Simulation summary

monoclinic O6 Sn1 Ti2 (#5) by DFT (PBEsol) → crystal density 3.091 g/cm³, mean distance to the closest neighbouring atom 1.822 Å, a 9.821 Å, b 5.533 Å, lattice constant c 6.139 Å, angle between the a and c axes of the conventional cell 90.60 deg
InBP2 (R3m), -2% biaxial strain in the (0001) plane by DFT (PBE) → volume per atom 17.9 Å³/atom